Computed values

According to LAK on r2SCAN geometries, an O atom (bonded to 3 In and 1 Zn; 3.07 Å from the defect) at an O vacancy holding two H (charge +2; as one H on metal and a hydroxyl; the missing O was bonded to 2 In and 2 Zn; nearest metals Zn at 1.7 Å, Zn at 1.9 Å, In at 2.9 Å, In at 3.4 Å and Ga at 3.5 Å) in amorphous InGaZnO4 (cooled at 270 K/ps) (remark: such values missed their lab check; a learned potential made the glass; includes a lasting rearrangement of the glass) has a ¹⁷O NMR quadrupolar coupling parameter C_Q of -2.69 MHz.